Computed values

| Formula | Theory | log10 of the rate constant of the forward reaction in s⁻¹ at 200 °C | log10 of the rate constant of the forward reaction in s⁻¹ at 300 °C | log10 of the rate constant of the forward reaction in s⁻¹ at 400 °C | 300 °C reverse rate constant per site at unit coverages, log10(k/s⁻¹) |
|---|---|---|---|---|---|
| surface reaction SiH₂CH₂CHCH₂(a) → CH₂CHCH₂(a) + SiH₂(a) on NiSi(010) terminated by both Ni and Si atoms (cell with b < a < c) | harmonic transition-state theory on RPBE//rev-vdW-DF2 | 4.2 | 5.8 | 6.9 | 5.1 |